Calculated properties

CH3N(C)CHCH(O)N(CH)CH3 adsorbate on Co(0001)
functional: rev-vdW-DF2
shortest C-Co distance (adsorbate C, surface Co): 1.83 angstrom
shortest N-Co distance (adsorbate N, surface Co): 2.17 angstrom
shortest O-Co distance (adsorbate O, surface Co): 1.98 angstrom
shortest H-Co distance (adsorbate H, surface Co): 1.84 angstrom
r_max(C–N), adsorbate-internal bonds: 1.49 angstrom
d_C–C of the adsorbed species: 1.54 angstrom